Computed values

Compound, Case, Theory, Remark, Quadrupole coupling C_Q of ¹⁷O [MHz]
low-density amorphous InGaZnO4 (5.53 g/cm³), "O atom (bonded to 1 In and 3 Zn; 2.37 Å from the defect) at an O vacancy holding one H (charge -1; as H on metal; the missing O was bonded to 1 In, 1 Ga and 2 Zn; nearest metals Zn at 1.9 Å, Ga at 1.9 Å, In at 2.3 Å, Zn at 2.4 Å and Ga at 3.5 Å)", HSE06 on r2SCAN geometries, "such values missed their lab check; a learned potential made the glass; it may ionize in a larger cell; metals trap two of the electrons, and in HSE06 such forms are almost never as stable as charge +1; the sign means little, as η is near 1", 0.89